DFT results

r²SCAN run on rutile F2Mg (P42/mnm, No. 136), La-on-Mg substitution finished: closest lanthanum–fluorine distance, charge state +1 = 2.26 angstrom, magnitude of the La displacement from its lattice site for defect charge +1 = 0.31 angstrom
HSE06 run on cubic CaF2 (Fm-3m, No. 225), La-on-Ca substitution (remark: this charge state isn't settled) finished: closest lanthanum–fluorine distance, charge state 0 = 2.41 angstrom, magnitude of the La displacement from its lattice site for defect charge 0 = 0.16 angstrom, closest lanthanum–fluorine distance, charge state -1 = 2.39 angstrom, magnitude of the La displacement from its lattice site for defect charge -1 = 0.20 angstrom, closest lanthanum–fluorine distance, charge state -2 = 2.39 angstrom, magnitude of the La displacement from its lattice site for defect charge -2 = 0.25 angstrom